r2SCAN run on MgLa₆Al in P4/mmm, Pb at the Mg position, 1 in 4 finished: density of states within about 0.4 eV of the Fermi energy = 1.228 states/eV per atom
LDA run on TiTaNb₂C₄ in P4mm finished: density of states within about 0.4 eV of the Fermi energy = 0.340 states/eV per atom
PBE run on Ta₆SnPb in Pm3̄ (remark: doubtful) finished: density of states within about 0.4 eV of the Fermi energy = 0.883 states/eV per atom
LDA run on Zr₂Si in I4/mcm, Sc at the Zr position, 1 in 16 finished: density of states within about 0.4 eV of the Fermi energy = 0.631 states/eV per atom
PBE run on CuAlSnO₄ in Imma, neutral Sn-on-Al antisite, 28-atom cell (remark: doubtful) finished: density of states within about 0.4 eV of the Fermi energy = 0.227 states/eV per atom, spin polarization near the Fermi level = -13.53 %
PBE run on RuAl₂ in P4/mmm finished: density of states within about 0.4 eV of the Fermi energy = 0.370 states/eV per atom
PBEsol run on LaB₆ in Pm3̄m finished: density of states within about 0.4 eV of the Fermi energy = 0.132 states/eV per atom
PBEsol run on Al₃In in R3̄m, Sn at the In position, under -1.5% of biaxial strain in the (111) plane, 25% Sn finished: density of states within about 0.4 eV of the Fermi energy = 0.421 states/eV per atom